First-principles data

tellurobismuthite (bismuth telluride), Si replacing Te, 6c site, 3 Bi and 2 Te neighbors at an average distance of 3.36 Å | HSE06 | r_min(Si–Te), charge state q = +4 2.62 angstrom | off-centre displacement of the Si atom at charge +4 2.25 angstrom | r_min(Si–Te), charge state q = 0 2.65 angstrom | off-centre displacement of the Si atom at charge 0 0.26 angstrom | r_min(Si–Bi), charge state q = -2 2.80 angstrom | off-centre displacement of the Si atom at charge -2 0.20 angstrom